Simulation summary

crystal	symmetry	functional	heat of formation [eV/atom]
Fe8PtNi	P3m1, no. 156	r2SCAN	0.10